Calculated properties

TASK run on Ta2Mo3 (P4/mmm) finished: density of states within about 0.2 eV of the Fermi energy = 0.505 states/eV per atom
evGW0@r2SCAN run on stannite Cu2CdSiTe4 (I-42m), Zn substituting for Cd, 1 in 4 finished: computed largest energy gap near the Fermi level = 0.821 eV, computed gap between the highest occupied and lowest unoccupied levels = 0.821 eV
PBEsol+D3(BJ) run on Sr2H3NO6 (P-62m), point defect Ba_Sr, substituted fraction x = 1/4 (remark: doubtful: it includes the strain energy of another functional's geometry) finished: substitution energy E_sub = 0.4 eV
HSE06 run on rock-salt scandium monoselenide(110) slab (Fm-3m), 15.3 Å thick finished: computed bandgap = 0.0 eV